DFT results

The $\mathrm{C_{O}}$–$\mathrm{Ti_{Hf}}$ pair in polar orthorhombic hafnium oxide (Pca2$_{1}$) (charge -1, spin 1/2, on the O site with 3 Hf at a mean 2.10 Å, about C1 symmetry, nucleus: O with 3 Hf at 2.04 to 2.14 Å, 2.73 Å from the atom with the most spin) was studied in PBEsol on HSE06 geometries (remark: this charge is never the stable one; the electron may be partly the host's own), where its a$_{iso}$(¹⁷O) equals -14.1 MHz, its ¹⁷O dipolar hyperfine coupling T (A∥ = a$_{iso}$ + 2T) equals -6.74 MHz, its eQV_zz/h at the ¹⁷O nucleus equals 1.50 MHz and its spin-up minus spin-down electron count in the atom's Voronoi cell equals 0.046 electrons.

The $\mathrm{Si_{Zr}}$–$\mathrm{Ti_{Zr}}$ pair in monoclinic zirconia (P2$_{1}$/c) (charge +1, spin 1/2, about C1 symmetry, nucleus: O with 3 Zr at 2.03 to 2.21 Å, 2.79 Å from the atom with the most spin) was studied in r2SCAN on HSE06 geometries (remark: a lower, rearranged state exists; in a test radical the isotropic part was over 25% off the all-electron value), where its a$_{iso}$(¹⁷O) equals -6.13 MHz and its ¹⁷O dipolar hyperfine coupling T (A∥ = a$_{iso}$ + 2T) equals -5.19 MHz.